## gaseous HfCl3(hmds)⁻, doublet, anion of: (bis(trimethylsilyl)amido)trichlorohafnium
ωB97X-D3(BJ) results
Hf-Cl distance (center to ligand): 2.436 Å
Hf-N distance: 2.081 Å
smallest Cl-Hf-Cl angle: 97 degrees
largest Cl-Hf-Cl angle: 143 degrees
smallest Cl-Hf-N angle: 97 degrees
largest Cl-Hf-N angle: 132 degrees

## metathesis reaction HfHCl3 + SiH4 → HfH2Cl2 + SiH3Cl in the gas phase
ωB97X-D3(BJ) results
Hf-Cl distance (reacting bond in the first reactant): 2.32 Å
Hf-Cl Mayer bond order (reacting bond in the first reactant): 1.16
Hirshfeld charge on the Hf in the first reactant: 0.66 e
Si-H distance (reacting bond in the second reactant): 1.48 Å
Si-H Mayer bond order (reacting bond in the second reactant): 0.96
Hirshfeld charge on the Si in the second reactant: 0.29 e